Compound	Symmetry	Functional	Highest plasma frequency of any direction [eV]	Resistivity times mean free path [10⁻¹⁶ Ω m²]	Resistivity times mean free path, along the best axis [10⁻¹⁶ Ω m²]	Resistivity times mean free path, along the worst axis [10⁻¹⁶ Ω m²]
trigonal LuTe2	P-3m1	r2SCAN+D4	3.98	18.8	17.0	23.8